Simulation summary

With HSE06+D3, we obtain for ScSb3Se4Te2 (Cm) (-2% uniaxial strain along [010]) a unit-cell parameter a of 20.24 Å, a lattice constant b of 3.934 Å, a c of 7.306 Å, a crystal density of 5.632 g cm⁻³, an average nearest-neighbor distance of 2.711 Å and a shortest Se–X distance (X in the first shell) of 2.641 Å.